Calculated properties

Calculations on a vacancy of W in amorphous W64B20N16 (mean over sites) with RPBE on r2SCAN geometries (remark: not checked against measurements; a learned potential made the glass; sites were chosen for an easy hop of the host's atom) yield a vacancy migration energy by exchange with an adjacent W atom of 0.76 eV.
Calculations on Al_4/α-Al$_{2}$O$_{3}$(0001) (clean surface) (lowest-energy structure lying parallel to the surface) with r2SCAN+rVV10 (remark: the flat form isn't level) yield a d$_{min}$(Al-Al) in the cluster of 2.52 Å, a d$_{min}$ to surface O of 1.89 Å, a sum of the Hirshfeld spin moments of the cluster atoms of 0.5 μB and an E$_{adh}$ (vs. isolated cluster at its as-adsorbed geometry, positive if bound) of 6.30 eV.
With r2SCAN+rVV10, we obtain for one Zn atom on free-standing graphene with a six-atom hole (one ring) whose 6 rim atoms are replaced by O (where it lands, in a periodic sheet of 66 atoms) a work function of the face carrying the atom of 4.20 eV.
Calculations on MoCl5 adsorbed on a full inhibitor layer of (dimethylamino)trimethylsilane (bound by SiMe3(NMe2) + H* → SiC3H9* + C2H7N; 2.8 per nm²) on amorphous SiO2 with 4.1 OH per nm² (1.45 nm² cell) with HSE06-D3(BJ)//r2SCAN+rVV10 (remark: not checked against measurements; one patch of a glass that a learned potential made; the slab has a lower form) yield an adsorption energy for molecular (undissociated) adsorption, negative if favourable of -0.73 eV.
With r2SCAN+rVV10, we obtain for H2 adsorbed on a full inhibitor layer of butylphosphonic acid (bound by BuPO3H2 → PC4H10O3* + ½ H2; 5.4 per nm²) on bare Cu(111) (1.48 nm² cell) (remark: includes a rearrangement of the surface) a closest-contact distance r$_{min}$ from adsorbate H to surface H of 2.66 Å and a total Bader charge of the adsorbed molecule of 0.00 e.
Calculations on the reaction EtI → I* + C2H5* (EtI = iodoethane) on clean Mo(110) (lateral cell area 1.12 nm², under 10 Pa of gas) with transition-state theory on r2SCAN+rVV10 (remark: this method missed its lab check on sticking probabilities; a lower path may exist; with estimated vibrations) yield an Arrhenius activation energy of the surface reaction starting from the adsorbed state at 250 °C of 0.05 eV, a log10(ν / s⁻¹) of the reaction out of the adsorbed state at 250 °C of 11.9, a decadic logarithm of the rate coefficient in s⁻¹ for reaction out of the adsorbed state at 250 °C of 11.4, a log10 k$_{r}$ (reverse reaction, k$_{r}$ in s⁻¹) at 250 °C of -9.0 and a log10 of the reaction probability per surface collision at 250 °C of 0.0.
Calculations on the gas-phase ion-pair formation e⁻ + SnMe3(CH2SiMe3) → SnMe3⁻ + CH2SiMe3⁺ (rearranged) + e⁻ with B2GP-PLYP-D3(BJ)//ωB97X-D3(BJ) (remark: not checked against measurements) yield a thermochemical onset at 0 K of 7.93 eV.
With ωB97M-V/SMD//B3LYP-D4 with 12 explicit outer waters, we obtain for [CrO$_{2}$F$_{2}$(H$_{2}$O)] (solvent: water) (trigonal bipyramidal, S = 0) a total outer-water charge (IAO) of 0.05 e.
Calculations on interstitial Ru in amorphous Ta$_{50}$Si$_{20}$N$_{30}$ (largest interstitial voids as initial sites, relaxed, arithmetic mean over sites) with RPBE on r2SCAN geometries (remark: the same calculation in r2SCAN missed its lab check; a learned potential made the glass; single hops understate the barrier to diffusion) yield a lowest hopping barrier (single jump) of 1.17 eV and a formation energy of the saddle-point configuration of the lowest-barrier hop, with μ_Ru = E(bulk Ru) of 1.04 eV.
With rev-vdW-DF2, we obtain for the band of the antisymmetric N-H stretch of NH2 bonded to Si (3 modes per cell) at the reacting site before the step N-H* + SiMe3(NMe2) → N-SiMe3* + HNMe2 on Si(100)-(2×1), with one NH2 and one H on each dimer, and every NH2 on the same side of the row (1.2 nm² cell) a mean harmonic wavenumber weighted by IR intensity of 3456 cm-1.
Calculations on an interstitial N atom in m-HfO$_{2}$ (net spin moment: 0 μB for charge +3, 1 μB for charge +2) with r2SCAN (remark: a lower electronic state was found; such values missed their lab check) yield a luminescence band width at 0 K for capture of an electron by the defect with charge +3 of 0.57 eV.
With r2SCAN, we obtain for a Mg-for-Zn substitution paired with a W-for-In substitution in InGaZnO$_{4}$ (P2/m) (row-ordered Ga/Zn, charge state +3, at the In site coordinated by 6 O (2.15–2.21 Å)) a Bader partial charge q on one oxygen atom lying 0.8 Å from the defect center of -1.22 e, a Bader partial charge q on one oxygen atom lying 2.1 Å from the defect center of -1.35 e, an average net Bader charge of 2 oxygen atoms at a distance of 2.4 Å from the defect centre of -1.27 e, a Bader partial charge q on one oxygen atom lying 2.9 Å from the defect center of -1.37 e, a Bader partial charge q on one indium atom lying 2.9 Å from the defect center of 1.94 e and an average net Bader charge of 2 oxygen atoms at a distance of 3.0 Å from the defect centre of -1.19 e.
With r2SCAN, we obtain for a Zn atom (neighbours O at 1.92, 1.93, 1.97 and 2.13 Å; nearest metal Zn at 3.09 Å; 2.26 Å from the defect) at interstitial H (charge 0; as H on metal; nearest metals Zn at 1.8 Å, Zn at 2.3 Å, Zn at 2.3 Å, Ga at 2.3 Å and Ga at 2.5 Å) in a-In–Ga–Zn–O with cation ratio In:Ga:Zn = 4:1:1 (remark: a learned potential made the glass; the structure isn't a minimum in HSE06; the isotropic part lacks core polarization; this form is never the stable one in HSE06) an A$_{iso}$(⁶⁷Zn) of -13.0 MHz, a zinc-67 principal hyperfine parameter A of smallest magnitude of -11.9 MHz, a zinc-67 principal hyperfine parameter A of intermediate magnitude of -13.2 MHz and a principal value of A(⁶⁷Zn) with the largest magnitude of -14.0 MHz.
Calculations on polar orthorhombic ZrO$_{2}$ (space group Pca2_1) with 6.25% of the cations replaced by Y and 6.25% by Nb ((001) film, -2% biaxial strain, one Zr$_{28}$Y$_{2}$Nb$_{2}$O$_{64}$ SQS) with r2SCAN (remark: not checked against measurements) yield a unit-cell edge length a of 5.187 Å, a b-axis lattice parameter of 4.979 Å and a c of 5.174 Å.
With RPBE-D3//r2SCAN+rVV10, we obtain for iPrOH adsorbed on bare anatase TiO2(101) (intact molecule, surface coverage 0.86 nm^-2) an energy of adsorption, negative when adsorption is favorable of -1.08 eV.
Calculations on the reactant complex of the gas-phase protolysis Ir(MeCp)(cod) + HCOOH → Ir(HCOO)(cod) + MeCpH (singlet; MeCpH: 1-methylcyclopentadiene, cod: 1,5-cyclooctadiene) with ωB97X-D3(BJ) yield a d(H–C) for the bond formed by the reaction of 2.69 Å and a Mayer bond order (MBO) of the H–C bond created during the reaction of 0.03.
With rev-vdW-DF2, we obtain for CH$_{3}$C(CH)OH adsorbed on the Al/Co termination of CoAl(110) an O–H bond length in the adsorbate of 0.99 Å.
Calculations on wurtzite-type ZnS (stress-free, single domain) with r2SCAN (remark: not checked against measurements) yield an elastic stiffness C$_{11}$ of 127 GPa, an elastic stiffness C$_{12}$ of 59 GPa, an elastic stiffness C$_{13}$ of 45 GPa, an elastic stiffness C$_{33}$ of 152 GPa and an elastic stiffness C$_{44}$ of 30 GPa.
Calculations on H2 adsorbed on clean TiN(100) (lateral cell area 1.16 nm², under 10 Pa of gas) with transition-state theory on optB88-vdW//r2SCAN+rVV10 (remark: not checked against measurements) yield a log10(equilibrium coverage) of the molecularly adsorbed species at 250 °C, as a fraction of sites and with reactions neglected of -8.6.
Calculations on a Zn atom (bonded to 4 O; 3.50 Å from the defect) at interstitial H (charge -1; as a hydroxyl; nearest metals Zn at 2.5 Å, Ga at 2.6 Å, Zn at 2.6 Å, Zn at 2.6 Å and Zn at 2.6 Å) in amorphous Ga-Zn oxide (Ga:Zn = 1:1) with HSE06 on r2SCAN geometries (remark: such values missed their lab check; a learned potential made the glass; it may ionize in a larger cell; metals trap two of the electrons, and in HSE06 such forms are almost never as stable as charge +1; includes a lasting rearrangement of the glass) yield a QCC C_Q for Zn-67 of -25.9 MHz.
Calculations on the gas-phase dissociation SnMe(OH)2⁺ → Sn(OH)2 + CH3⁺ with ωB97M-V//ωB97X-D3(BJ) (remark: not checked against measurements) yield a 0 K dissociation energy of 3.31 eV.
With LAK with a full core hole on r2SCAN geometries, we obtain for a random O atom in a-In–Ga–Zn–O with cation ratio In:Ga:Zn = 1:3:6 (without defects) (remark: such values missed their lab check; a learned potential made the glass) a 1σ spread of the O K-edge absorption centroid over 32 sites of 0.18 eV, a site-averaged O K-edge NEXAFS centroid for the 4 atoms with a first coordination shell of 2 Ga and 1 Zn (528–548 eV window, 1 eV broadening, calibrated to the experimental peak position of ZnO) of 538.62 eV, a site-averaged O K-edge NEXAFS centroid for the 3 atoms with a first coordination shell of 1 Ga and 2 Zn (528–548 eV window, 1 eV broadening, calibrated to the experimental peak position of ZnO) of 538.69 eV, a site-averaged O K-edge NEXAFS centroid for the 5 atoms with a first coordination shell of 1 Ga and 3 Zn (528–548 eV window, 1 eV broadening, calibrated to the experimental peak position of ZnO) of 538.58 eV, an O K-edge XAS centroid (528–548 eV, 1 eV broadening, calibrated to the measured ZnO peak, averaged over the 6 O sites bonded to 1 In, 1 Ga and 2 Zn) of 538.51 eV and a site-averaged O K-edge NEXAFS centroid for the 3 atoms with a first coordination shell of 1 In and 3 Zn (528–548 eV window, 1 eV broadening, calibrated to the experimental peak position of ZnO) of 538.68 eV.
With r2SCAN, we obtain for interstitial Cu in MgO (Fm-3m) (charge +1) (remark: rough, as an atom is too loosely held to be harmonic) an on-site IFC of Cu (isotropic) of 15.5 eV/Å².
Calculations on layered hexagonal (held flat) AlN with Sc on 33.3% of the cation sites (clamped to the wurtzite phase's (0001) plane at +1% biaxial strain, one quasi-random Al32Sc16N48 cell) with PBEsol (remark: the same calculation in HSE06 missed its lab check) yield a calculated E$_{gap}$ (counting any defect levels) of 1.31 eV.
With transition-state theory on optB88-vdW//r2SCAN+rVV10, we obtain for the reaction Hf(OiPr)4 → Hf(OiPr)3* + OiPr* (Hf(OiPr)4 = tetraisopropoxohafnium) at a full inhibitor layer of aniline (bound by aniline → C6H6N* + ½ H2; 2.0 per nm²), less one molecule per cell, on clean W(110) (lateral cell area 1.48 nm², under 10 Pa of gas) (remark: not checked against measurements; an unconfirmed saddle; the product can fall back, so it assumes a further step that takes 1 s; with estimated vibrations) a log10 of the net rate per site in s⁻¹ at 150 °C, ignoring competing reactions of -6.8, a log10 of the net rate per site in s⁻¹ at 250 °C, ignoring competing reactions of -5.5 and a log10 of the net rate per site in s⁻¹ at 350 °C, ignoring competing reactions of -4.6.
With ωB97M-V//ωB97X-D3(BJ), we obtain for gaseous La(SH)3 (name: tris(sulfanyl)lanthanum) a La 5d AO contribution to the excess-electron MO (optimized anion) of 49 %, a La 6s AO contribution to the excess-electron MO (optimized anion) of 38 %, a proportion of the additional electron's orbital in the relaxed negative ion not described by the free atoms' occupied shells of 10 % and a root-mean-square radius of the excess electron's orbital at the optimized anion geometry of 2.4 Å.
With PW6B95-D3(BJ)//ωB97X-D3(BJ), we obtain for the gas-phase protolysis ScCp3 + HCOOH → Sc(HCOO)Cp2 + CpH (remark: the same calculation in ωB97M-V missed its lab check on transition metals' reaction enthalpies) an enthalpy change of the reaction at 298 K of -112.7 kJ/mol.
With optB86b-vdW on r2SCAN geometries, we obtain for vacancy-mediated Co diffusion in Mo$_{2}$N (I4$_{1}$/amd) (replacing molybdenum, with a molybdenum-site vacancy as its partner) a m_Co at the TS of 0.51 μB.
Calculations on an O-for-N substitution in hexagonal BN (at the measured lattice, charge 0, spin 1/2, about Cs symmetry, nucleus: N with 3 B at 1.44 Å, 3.16 Å from the atom with the most spin) with r2SCAN on HSE06 geometries (remark: in a test radical the isotropic part was over 25% off the all-electron value) yield a ¹⁴N isotropic hyperfine coupling constant of 11.9 MHz and a dipolar hyperfine coupling T of ¹⁴N (A∥ = A$_{iso}$ + 2T) of 1.66 MHz.
Calculations on the reaction Si-N + H2 → Si-H + H-N of one molecule with one Si-N bond in a-SiN:H ([H] = 20 at.%, cell composition Si$_{44}$N$_{62}$H$_{26}$) (molecular precursor state for attack at Si bonded to 4 N, leaving N bonded to 3 Si at 116° and 133° to the target bond, a single 1.75 Å bond selected for low TS energy) with r2SCAN+rVV10 (remark: the glass is a bond-switching model) yield a Si–N distance (attacked atom to leaving atom) of 1.75 Å, a Si–H attack distance (target atom to the attacking atom of the molecule) of 3.08 Å, a distance between the attacking H of the molecule and the transferred H of 0.75 Å and a distance between the leaving-group nitrogen and the transferring hydrogen of 3.04 Å.
Calculations on Si-doped polar orthorhombic Hf$_{0.5}$Zr$_{0.5}$O$_{2}$ (Pca2₁) with Si on 6.25% of cation sites ((111) film, 0% biaxial strain, one Hf$_{15}$Zr$_{15}$Si$_{2}$O$_{64}$ SQS) with r2SCAN+rVV10 yield a Bader charge of Si (average) of 3.30 e, a Bader charge of Hf (average) of 2.73 e, a Bader charge of Zr (average) of 2.69 e and a Bader charge of O (average) of -1.37 e.
Calculations on Li on Ga's site in beta-Ga2O3 (C2/m) (on the 4i site with 4 O neighbours at a mean 1.85 Å) with DD-RSH-CAM (remark: this charge state isn't settled) yield a shortest Li–O bond length, q = 0 of 1.86 Å, a Li off-site displacement, q = 0 of 0.18 Å, a shortest Li–O bond length, q = -1 of 1.85 Å, a Li off-site displacement, q = -1 of 0.18 Å, a shortest Li–O bond length, q = -2 of 1.88 Å and a Li off-site displacement, q = -2 of 0.03 Å.